Calculated properties

Q: What does r2SCAN+rVV10 give for non-crystalline Ge–Sb–Te (45 at.% Ge, 25 at.% Sb and 30 at.% Te) (remark: a learned potential made the glass)?
A: The volumetric mass density is 5.596 g/cm^3, the Young's modulus is 35.048 GPa, the average number of nearest neighbors per atom is 3.223, the bond length (mean) is 2.672 Å and the per-atom formation energy is 0.104 eV/atom.

Task: estimate the a learned potential result for amorphous Si69Al17Ta14 oxynitride with 33% N.
Answer: volumetric mass density 3.511 g/cm^3, atomic number density 75.775 atoms/nm³ and mean coordination of the cations 4.169